Calculated properties

Calculations on 15R-zinc monosulfide with r²SCAN yield a density of 4.133 g/cm³, a mean distance to the nearest neighbour of 2.333 Å, a lattice constant a of 3.809 Å, a lattice constant c of 46.74 Å and a shortest distance from Zn to another atom of 2.333 Å. Experimentally, ZnS (R3m) has a = 3.83, c = 46.84 Å (15R). Experimentally, ZnS (phase not stated) has a density of 4 g/cm³ (pigment).
With r²SCAN, we obtain for stannite copper cadmium germanium selenide (I-42m) a median energy of the optical transitions of 2.966 eV.
With HSE06+D3(BJ), we obtain for monoclinic C4H9Cl2F3O3PSeSb (P21/c) (on the lattice of C4H9Cl2F3O3PSSb) a calculated band gap of 4.58 eV.
Calculations on MgZnGa2Al2O8 (Imm2) (-1.5% biaxial strain in the (001) plane, other dimensions held) with evGW0@r2SCAN yield a calculated smallest direct gap of 6.735 eV and a median energy of the optical transitions of 14.93 eV.
With HSE, we obtain for Te2SeSO8 (Cm) a shortest distance from O to its first shell of neighbours of 1.506 Å and a longest distance from O to its first shell of neighbours of 2.049 Å.
Calculations on trigonal TlNiScF6 (P312) with GGA-PBEsol yield a shear modulus (Hill average) of 13.29 GPa, a Young's modulus (Hill average) of 35.77 GPa, an elastic constant C11 of 73.62 GPa, an elastic constant C12 of 40.21 GPa, an elastic constant C13 of 26.99 GPa and an elastic constant C33 of 39.23 GPa.
Calculations on MgV2O5 (Cmcm) (at 3 GPa) with GGA-PBEsol (remark: doubtful: the result may have an error that comes from the set-up or the analysis) yield a largest spin moment on one atom of 0.670 μB.
With r²SCAN, we obtain for monoclinic Ag2Sb2MnSe6 (C2/m) (on the lattice of Ag2Sb2MnS6) a mean distance to the nearest neighbour of 2.632 Å and a mean distance from the Se site to its first shell of neighbours of 2.687 Å.
Calculations on Na3CrH6 (C2/m) (-0.5% biaxial strain in the (001) plane) with r²SCAN yield a mean electron mass of 0.82 electron masses.
Calculations on γ′-trinickel aluminide (Pm-3m) (-2% biaxial strain in the (001) plane) with PET-OMat-S (machine-learned potential) yield an energy relative to the unstrained cell of 6.454 meV/atom and a mean in-plane stress, positive in tension of -4.866 GPa.
Calculations on PdSeBr (C2/m) with HSE yield a calculated smallest direct gap of 2.006 eV.
With HSE, we obtain for tetragonal CoNi2Ga (P4/mmm) (-3% biaxial strain in the (001) plane) a density of states within about 0.2 eV of the Fermi level of 0.385 states/eV per atom, a spin polarisation near the Fermi level of -25.97 %, a largest spin moment on one atom of 1.989 μB, an energy relative to the unstrained cell of 11.15 meV/atom and a mean in-plane stress, positive in tension of -5.101 GPa.
Calculations on orthorhombic Pd4Ag5 (Immm) with GGA-PBEsol yield an elastic Debye temperature of 281.7 K.
Calculations on tetragonal IrCoNi4Al6 (I4mm) with GGA-PBEsol yield an elastic constant C33 of 245.7 GPa, an elastic constant C44 of 133.1 GPa, a Poisson's ratio (Hill average) of 0.309, a longitudinal speed of sound in a polycrystal of 6.284 km/s, a transverse speed of sound in a polycrystal of 3.304 km/s and an elastic Debye temperature of 480.6 K.
Calculations on rhombohedral ordered Mg0.5Hg0.5S0.75Se0.25 (R3m) with mBJ yield a hole mass (harmonic mean over directions) of 0.475 m_e and a median energy of the optical transitions of 6.694 eV.
With vdW-DF3-opt2, we obtain for TiV2W (Immm) a density of states within about 0.2 eV of the Fermi level of 1.378 states/eV per atom and a mean Fermi velocity of 3.091 10⁵ m/s.